DFT results

| Crystal | Space group | Case | Theory | Remark | Result |
|---|---|---|---|---|---|
| CdMnTe2 | P312, #149 | - | r2SCAN | not the ground state | density of electronic states g(E) within roughly 0.4 eV on either side of the Fermi level 0.123 states/eV per atom; spin polarisation of the electronic states near the Fermi level 47.02 %; max. atomic spin moment m_s 4.440 μ_B |
| PtBiSb | R3, #146 | - | r2SCAN+rVV10 | - | density of electronic states g(E) within roughly 0.4 eV on either side of the Fermi level 0.239 states/eV per atom |
| PtPdSi | I-4m2, #119 | neutral vacant Pt site, cell size N_atoms = 24 | PBEsol | - | density of electronic states g(E) within roughly 0.4 eV on either side of the Fermi level 0.402 states/eV per atom |
| Sn2Ge2C | Cm, #8 | In substitutional on Sn (site 2 of 4), 12.5% In doping | r2SCAN | doubtful | density of electronic states g(E) within roughly 0.4 eV on either side of the Fermi level 0.123 states/eV per atom |
| In6PAs3Sb2 | Cm, #8 | - | PBE | - | density of electronic states g(E) within roughly 0.4 eV on either side of the Fermi level 0.347 states/eV per atom |
| ordered Al0.5Ga1.5NP | P3m1, #156 | neutral Al on the Ga site (site 1 of 3), biaxial ε_∥ = +2.4% on (0001), 32 atoms/cell | LDA | - | density of electronic states g(E) within roughly 0.4 eV on either side of the Fermi level 0.071 states/eV per atom |
| ScHfCN | R3m, #160 | O substitutional on N, 14.3% O doping | PBEsol | doubtful: the average over energy may be far from the value at the Fermi level itself, and can even change the other way | density of electronic states g(E) within roughly 0.4 eV on either side of the Fermi level 0.102 states/eV per atom |
| A15 triniobium germanide | Pm-3n, #223 | Ga substitutional on Ge, 1 out of 8 | r2SCAN | doubtful: the average over energy may be far from the value at the Fermi level itself, and can even change the other way | density of electronic states g(E) within roughly 0.4 eV on either side of the Fermi level 1.049 states/eV per atom |
| Ge3Si2C | Cm | Bi substituting for Ge (next to 1 C), 1 in 18 | GFN1-xTB (tight binding) | - | density of electronic states g(E) within roughly 0.4 eV on either side of the Fermi level 0.114 states/eV per atom |
| TiWN | Cm | Zr substituting for Ti (site 1 of 2), 11.1% Zr | revTPSS | - | density of electronic states g(E) within roughly 0.4 eV on either side of the Fermi level 0.397 states/eV per atom |
| marcasite-type nickel diarsenide | - | - | PBEsol | - | density of electronic states g(E) within roughly 0.4 eV on either side of the Fermi level 0.368 states/eV per atom |
| La2TiMoN4 | P-6m2, #187 | S substitutional on N (next to 3 La, 1 N and 3 Ti), 1 out of 16 | r2SCAN | - | density of electronic states g(E) within roughly 0.4 eV on either side of the Fermi level 0.290 states/eV per atom |
| TaNb2N3 | P-6m2, #187 | O substitutional on N (next to 6 Nb), 3.7% O doping | PBEsol | - | density of electronic states g(E) within roughly 0.4 eV on either side of the Fermi level 0.081 states/eV per atom |
| ordered Cd0.75Mg0.25Se | R-3m, #166 | neutral vacant Se site (next to 6 Cd), cell size N_atoms = 32 | PBEsol | - | density of electronic states g(E) within roughly 0.4 eV on either side of the Fermi level 0.120 states/eV per atom |
| WRuSi | P31m, #157 | neutral vacant W site, cell size N_atoms = 27 | BLYP | doubtful: the average over energy may be far from the value at the Fermi level itself, and can even change the other way | density of electronic states g(E) within roughly 0.4 eV on either side of the Fermi level 0.818 states/eV per atom |
| ordered Zr0.5Ti0.5C | R-3m, #166 | P substitutional on C, 25% P doping | PBE | - | density of electronic states g(E) within roughly 0.4 eV on either side of the Fermi level 0.218 states/eV per atom |
| Hf2TiNb2C2N3 | Imm2, #44 | - | PBE | - | density of electronic states g(E) within roughly 0.4 eV on either side of the Fermi level 0.397 states/eV per atom |
| TaMoS2Se2 | P-6m2, #187 | neutral Se on the Mo site, cell size N_atoms = 24 | PBE | - | density of electronic states g(E) within roughly 0.4 eV on either side of the Fermi level 0.514 states/eV per atom |
| TaNbCN | P3m1 | - | SCAN | - | density of electronic states g(E) within roughly 0.4 eV on either side of the Fermi level 0.370 states/eV per atom |
| TiWTaC3 | Pm, #6 | neutral vacant Ta site (site 1 of 2), cell size N_atoms = 24 | MS2 | - | density of electronic states g(E) within roughly 0.4 eV on either side of the Fermi level 0.315 states/eV per atom |
| tetragonal WSi2 | I4/mmm | - | revPBE | - | density of electronic states g(E) within roughly 0.4 eV on either side of the Fermi level 0.125 states/eV per atom |
| rutile vanadium(IV) oxide | - | Ru substitutional on vanadium, 1 out of 8 | PBEsol | - | density of electronic states g(E) within roughly 0.4 eV on either side of the Fermi level 0.516 states/eV per atom; spin polarisation of the electronic states near the Fermi level 55.86 %; total spin moment m_s of the cell 4.589 μ_B; max. atomic spin moment m_s 0.847 μ_B |
| WC-type NbN | P-6m2 | S substituting for N, 12.5% S | PBEsol | - | density of electronic states g(E) within roughly 0.4 eV on either side of the Fermi level 0.170 states/eV per atom |
| TaSiC2 | P6_3mc, #186 | neutral Ta on the Si site, cell size N_atoms = 32 | PBEsol | - | density of electronic states g(E) within roughly 0.4 eV on either side of the Fermi level 0.374 states/eV per atom |
| CoNiGeSi | Pmn2_1, #31 | - | PBEsol | - | density of electronic states g(E) within roughly 0.4 eV on either side of the Fermi level 0.380 states/eV per atom |
| Hf2CSi | Imm2, #44 | - | LDA+SOC | - | density of electronic states g(E) within roughly 0.4 eV on either side of the Fermi level 0.658 states/eV per atom |
| TaS2 (tantalum disulphide) | - | P substitutional on S in a sheet, 1 out of 24 | r2SCAN | doubtful | density of electronic states g(E) within roughly 0.4 eV on either side of the Fermi level 0.580 states/eV per atom |
| ZrAg | R-3m | Hf substituting for Zr, 1 in 16 | r2SCAN | - | density of electronic states g(E) within roughly 0.4 eV on either side of the Fermi level 0.915 states/eV per atom |
| Ag3Cu3Sn2 | Pmm2, #25 | - | PBE | - | density of electronic states g(E) within roughly 0.4 eV on either side of the Fermi level 0.267 states/eV per atom |
| RuAl (ruthenium monoaluminide) | R-3m, #166 | at a (111) biaxial strain of -1.5% | PBE | - | density of electronic states g(E) within roughly 0.4 eV on either side of the Fermi level 0.712 states/eV per atom |
| ordered Hf0.25Zr0.5Ti0.25Si | Pm, #6 | - | r2SCAN | - | density of electronic states g(E) within roughly 0.4 eV on either side of the Fermi level 0.309 states/eV per atom |
| Zr3Cu2Zn | Fd-3m, #227 | neutral O at an interstitial site, cell size N_atoms = 24 | revTPSS | - | density of electronic states g(E) within roughly 0.4 eV on either side of the Fermi level 0.939 states/eV per atom |